Calculated properties

hexagonal Mg2SnN [No. 194] was studied in G0W0 from r2SCAN, where its lifetime of electrons at 2 eV by G0W0 equals 7.1 fs, its inelastic mean free path of electrons at 2 eV by G0W0 equals 11.7 nm, its inelastic mean free path of electrons at 5 eV by G0W0 equals 2.0 nm, its lifetime of holes at 2 eV by G0W0 equals 4.9 fs and its inelastic mean free path of holes at 2 eV by G0W0 equals 2.7 nm.
Within DFT (r2SCAN), MgAgAs-type LuNiSb is found to have a net moment of 0.00 μB per atom.
Within r2SCAN+U, rhombohedral FeIr3O6 [No. 146] is found to have a density of 11.16 g/cm³ and an energy above competing phases of 281 meV/atom.
Pt7I8Br6 [Cmce] was studied in DFT (r2SCAN), where its density equals 6.60 g/cm³, its energy above competing phases equals 32 meV/atom and its cohesive energy equals 2.99 eV/atom.
Within DFT (r2SCAN), a (10-11) slab of hexagonal Ti2Be3Ge [No. 194] is found to have a surface energy of 2.15 J/m².
Within r2SCAN, from the Fermi surface, rhombohedral Sn3As2 [No. 166] is found to have a mean plasma frequency in r2SCAN of 5.17 eV.
Within DFT (r2SCAN), orthorhombic Tl3VO4 [No. 44] is found to have an electronic permittivity by r2SCAN of 5.49.
Within DFT (r2SCAN), cubic LiTi3Pd2O [No. 227] is found to have a root-mean-square Fermi velocity of 1.44 10⁵ m/s, a plasma frequency along a of 1.82 eV, a plasma frequency along b of 1.82 eV and a plasma frequency along c of 1.82 eV.
Within r2SCAN+rVV10, Cd2Sn2AsP3 [C2] is found to have a density of 5.06 g/cm³, an energy above competing phases of 2 meV/atom and a cohesive energy of 3.07 eV/atom.
trigonal Nb2V [No. 164] was studied in r2SCAN+D4, where its largest atomic moment equals 1.36 μB, its magnetisation equals 0.22 T, its size of the spin polarisation at Fermi level equals 5 % and its lead of parallel spins over the best other order equals 48 meV per magnetic atom.
YB2C [Pbam] was studied in DFT (r2SCAN), where its volume equals 10.8 Å³ per atom.
Within DFT (PBEsol), Os8Al4Ge3Si6 [Cc] is found to have a shear modulus of 116 GPa and a Young's modulus of 295 GPa.